Crystal & System & Functional & Remark & Free-surface segregation energy from its most stable form, off the lattice sites beside an empty Si site, in bulk TiSi2 (negative if bound) (solute at its most stable site on either fracture surface) [eV] \\
\hline
C substituting for Si at the (101) twin boundary in C54 TiSi2 & one solute atom per 0.80 nm², with a the shortest axis and c the longest & r²SCAN & not checked against measurements; the host has moments that may be an artifact & -2.58 \\